- NaCrF6 in Fm-3m: r²SCAN+rVV10 (remark: doubtful: the run may have ended in a false, metastable or unconverged electronic or spin state) density of states within about 0.2 eV of the Fermi level 0.958 states/eV per atom
- Ni7Cu2 in P-62m, (10-10) face, 11.7 Å slab: HSE06 hybrid DFT density of states within about 0.2 eV of the Fermi level 0.323 states/eV per atom, spin polarisation near the Fermi level -28.98 %, largest spin moment on one atom 0.991 μB
- Sc3Te2S2 in C2/m, (1 1 0) face, 10.7 Å slab: MS-PBEl density of states within about 0.2 eV of the Fermi level 0.259 states/eV per atom
- Ge2Si3C5 in Imm2, sheet, 1 layer: rVV10 density of states within about 0.2 eV of the Fermi level 0.136 states/eV per atom
- Rh3CuZn2 in Cmmm, (010) surface, 18.9 Å film: r²SCAN+SOC density of states within about 0.2 eV of the Fermi level 1.108 states/eV per atom
- Fe2CoPdNi2, (100) thin film, thickness: approx. 11 Å, indexing: ordered cell, substitution: Au for outermost Ni: HSE06 hybrid DFT density of states within about 0.2 eV of the Fermi level 0.352 states/eV per atom, spin polarisation near the Fermi level -40.14 %, largest spin moment on one atom 3.350 μB
- FeCo3Ga2 in P4/mmm, (1 0 1) face, 10.8 Å slab: HISS density of states within about 0.2 eV of the Fermi level 0.272 states/eV per atom, spin polarisation near the Fermi level -5.79 %, largest spin moment on one atom 3.454 μB
- Ca4SnP in P4/mmm: mBEEF density of states within about 0.2 eV of the Fermi level 0.387 states/eV per atom
- TiPdIn, (10-10) thin film, roughly 8 Å in thickness, outermost In sites occupied by Mg: TM density of states within about 0.2 eV of the Fermi level 0.970 states/eV per atom
- MgYPd2 in P4/mmm, (1 1 0) face, 9.5 Å slab: TASK density of states within about 0.2 eV of the Fermi level 0.347 states/eV per atom
- NbWMo2 in Immm, (1 0 0) face, 7.9 Å slab: r²SCAN+SOC density of states within about 0.2 eV of the Fermi level 0.898 states/eV per atom
- Au6Cu5 in Immm, (0 0 1) face, 17.8 Å slab: DFT (PBEsol) density of states within about 0.2 eV of the Fermi level 0.319 states/eV per atom